{"compound": "C9H21Cl2N3OPt", "space_group": "P-1", "method": "r2SCAN+rVV10", "E_form [eV per atom]": -0.3}